First-principles data

According to DFT-PBE, CGe₂Si₂Sn (Imm2, no. 44) has a N(E) within ~0.2 eV of EF of 0.230 states/eV per atom. At the DFT-PBEsol level, HfCo2PtSi4 (Pm) shows a N(E) within ~0.2 eV of EF of 0.443 states/eV per atom. According to DFT-PBE, intermetallic FeCoNi₆ (P4/mmm, no. 123) has a N(E) within ~0.2 eV of EF of 1.248 states/eV per atom, a spin polarization near the Fermi level of -75.16 % and a maximum spin magnetic moment on a single atom of 2.789 μ_B. At the DFT (LDA) level, gold copper germanide (AuCu₃Ge₄) (P2/m, no. 10) (uniaxially strained by +1.5% along [100]) shows a N(E) within ~0.2 eV of EF of 0.349 states/eV per atom. According to r²SCAN+rVV10, MnFePt2 (I-4m2) (-1.5% uniaxial strain along [001]) has a N(E) within ~0.2 eV of EF of 0.505 states/eV per atom, a Fermi-surface average of vF of 4.299 10⁵ m/s, a spin polarization near the Fermi level of 42.65 % and a maximum spin magnetic moment on a single atom of 3.905 μ_B. At the DFT (r2SCAN) level, Ir2Cu (I4/mcm) shows a N(E) within ~0.2 eV of EF of 1.219 states/eV per atom. At the DFT-PBEsol level, B20 NiSi shows a N(E) within ~0.2 eV of EF of 0.332 states/eV per atom. At the DFT (r2SCAN) level, Pd5NiGe3 (Amm2) shows a N(E) within ~0.2 eV of EF of 0.233 states/eV per atom. At the DFT (r2SCAN) level, NiAs-type STi shows a N(E) within ~0.2 eV of EF of 0.584 states/eV per atom and a Fermi-surface average of vF of 2.739 10⁵ m/s. At the DFT-PBEsol level, BIn₂Sb₃ (Imm2, no. 44) (remark: doubtful) shows a N(E) within ~0.2 eV of EF of 0.081 states/eV per atom. At the DFT-PBEsol level, intermetallic Nb₄Ag (I4/mmm, no. 139) shows a N(E) within ~0.2 eV of EF of 1.097 states/eV per atom. At the DFT (r2SCAN) level, Hf4C3N (Pm-3m) shows a N(E) within ~0.2 eV of EF of 0.151 states/eV per atom, a VRH shear modulus G of 209.5 GPa, a modulus of elasticity (Hill average) of 497.4 GPa, an elastic stiffness c11 of 562.1 GPa, an elastic stiffness c12 of 116.1 GPa and an elastic stiffness c44 of 201.0 GPa.